{"compound": "rhombohedral Ag3PS3", "space_group": "No. 161", "method": "HSE06 hybrid DFT", "calculated band gap [eV]": 2.1}
{"compound": "orthorhombic ZnMnScS4", "space_group": "No. 74", "method": "r2SCAN meta-GGA", "field gradient Vzz (Zn) [×10²¹ V/m²]": -1.28, "field gradient's asymmetry (Zn)": 0.24, "quadrupole coupling size (Zn) [MHz]": 3.79, "highest NQR line (Zn) [MHz]": 1.12, "field gradient Vzz (Mn) [×10²¹ V/m²]": 1.60, "field gradient's asymmetry (Mn)": 0.19}
{"compound": "monoclinic K2MgPd3F12", "space_group": "No. 12", "method": "r2SCAN meta-GGA", "field gradient Vzz (K) [×10²¹ V/m²]": 0.57, "field gradient's asymmetry (K)": 0.38, "quadrupole coupling size (K) [MHz]": 0.828, "highest NQR line (K) [MHz]": 0.424, "field gradient Vzz (Mg) [×10²¹ V/m²]": 0.96, "field gradient's asymmetry (Mg)": 0.26}
{"compound": "monoclinic FePd6", "space_group": "No. 12", "method": "r2SCAN meta-GGA", "net magnetic moment [μB per atom]": 0.8}
{"compound": "orthorhombic Pb4Pt2Sb2O13", "space_group": "No. 44", "method": "r2SCAN meta-GGA", "volume [Å³ per atom]": 14}
{"compound": "cubic Sc3NbO", "space_group": "No. 221", "method": "r2SCAN meta-GGA", "formation energy [eV per atom]": -1.2}
{"compound": "tetragonal Pt6GaSn", "space_group": "No. 121", "method": "r2SCAN meta-GGA", "states at the Fermi level per eV per atom of its element (Pt 5d)": 0.64, "states at the Fermi level per eV per atom of its element (Ga 4s)": 0.049, "states at the Fermi level per eV per atom of its element (Ga 4p)": 0.037, "states at the Fermi level per eV per atom of its element (Sn 5s)": 0.023, "states at the Fermi level per eV per atom of its element (Sn 5p)": 0.029}
{"compound": "orthorhombic CaFeO(AsO4)", "space_group": "No. 19", "method": "r2SCAN+U", "electrons per atom (filled shells, Fe 3d)": 5.7, "band centre from the valence band top (filled shells, Fe 3d) [eV]": -5.72, "electrons per atom (filled shells, As 4s)": 0.5, "band centre from the valence band top (filled shells, As 4s) [eV]": -9.44, "electrons per atom (filled shells, As 4p)": 1.2, "band centre from the valence band top (filled shells, As 4p) [eV]": -5.67}
{"compound": "monoclinic Ba2Mg2Ga", "space_group": "No. 15", "method": "r2SCAN meta-GGA", "remark": "metallic, and in good metals electrons carry most of the heat", "bulk over shear modulus": 1.77, "longitudinal sound speed [km/s]": 3.26, "transverse sound speed [km/s]": 1.85, "mean sound speed [km/s]": 2.06, "Debye temperature [K]": 189, "minimum lattice thermal conductivity [W/(m K)]": 0.37}
{"compound": "WP2O7", "space_group": "Pa-3", "method": "r2SCAN+U", "density [g/cm³]": 4.17}
{"compound": "hexagonal Ta2V3Rh", "space_group": "No. 194", "method": "r2SCAN meta-GGA", "mean Bader basin volume (Ta) [Å³]": 16.7, "mean Bader basin volume (V) [Å³]": 12.1, "mean Bader basin volume (Rh) [Å³]": 19.9}
{"compound": "PmHBr2", "space_group": "R3m", "method": "r2SCAN+rVV10", "volume [Å³ per atom]": 24}
{"compound": "orthorhombic Sc4SbS2", "space_group": "No. 63", "method": "r2SCAN meta-GGA", "permittivity at 633 nm (ε1)": 0.03, "permittivity at 633 nm (ε2)": 12}
{"compound": "tetragonal Sr2IrPt3As4", "space_group": "No. 115", "method": "r2SCAN meta-GGA", "electrons per atom (filled shells, Ir 5d)": 8.1, "band centre from the Fermi level (filled shells, Ir 5d) [eV]": -2.74, "electrons per atom (filled shells, Pt 5d)": 8.9, "band centre from the Fermi level (filled shells, Pt 5d) [eV]": -3.87, "electrons per atom (filled shells, As 4s)": 1.7, "band centre from the Fermi level (filled shells, As 4s) [eV]": -11.82}
{"compound": "tetragonal TaNb6Ru", "space_group": "No. 139", "method": "r2SCAN meta-GGA", "mean Bader basin volume (Ta) [Å³]": 17.6, "mean Bader basin volume (Nb) [Å³]": 16.7, "mean Bader basin volume (Ru) [Å³]": 20.6}
{"compound": "NaHP2O6", "space_group": "C2/c", "method": "r2SCAN meta-GGA", "hole mass (at 3° from a) [m_e]": 12, "hole mass (at 3° from the normal to the ab plane) [m_e]": 27, "hole mass (along b) [m_e]": 27}
{"compound": "monoclinic Sc2HI3", "space_group": "No. 12", "method": "r2SCAN+rVV10", "mean Bader basin volume (Sc) [Å³]": 13.1, "mean Bader basin volume (H) [Å³]": 9.8, "mean Bader basin volume (I) [Å³]": 45.2}
{"compound": "triclinic Bi2MnFeO6", "space_group": "No. 1", "method": "r2SCAN+U shifted to the HSE06 gap", "refractive index at long wavelengths": 2.43, "electronic permittivity": 5.88, "refractive index at 589 nm": 2.55, "birefringence at long wavelengths": 0.129, "birefringence at 589 nm": 0.158, "Abbe number": 14}
{"compound": "SrIrIn3Ga", "space_group": "Pmma", "method": "r2SCAN meta-GGA", "field gradient Vzz (Sr) [×10²¹ V/m²]": 3.88, "field gradient's asymmetry (Sr)": 0.94, "quadrupole coupling size (Sr) [MHz]": 28.6, "highest NQR line (Sr) [MHz]": 4.41, "field gradient Vzz (Ga) [×10²¹ V/m²]": -20.4, "field gradient's asymmetry (Ga)": 0.09}
{"compound": "orthorhombic LaMgGe", "space_group": "No. 62", "method": "r2SCAN meta-GGA", "plasma frequency [eV]": 2.29, "rms Fermi velocity [×10⁵ m/s]": 3.63, "resistivity times mean free path [×10⁻¹⁶ Ω m²]": 37.2, "lowest plasma frequency [eV]": 1.92, "highest plasma frequency [eV]": 2.77, "resistivity times mean free path along best axis [×10⁻¹⁶ Ω m²]": 28.3}
{"compound": "triclinic C13H13ClN2O", "space_group": "No. 2", "method": "r2SCAN+rVV10", "formation energy [eV per atom]": -0.2}
{"compound": "AgCoSe2", "space_group": "P21/m", "method": "r2SCAN meta-GGA", "permittivity at 633 nm (ε1)": 12, "permittivity at 633 nm (ε2)": 15}
{"compound": "tetragonal FrNiPS4", "space_group": "No. 140", "method": "r2SCAN+rVV10", "mean electron effective mass [electron masses]": 1.30}
{"compound": "trigonal LuCuS2", "space_group": "No. 156", "method": "r2SCAN meta-GGA", "bulk modulus [GPa]": 84}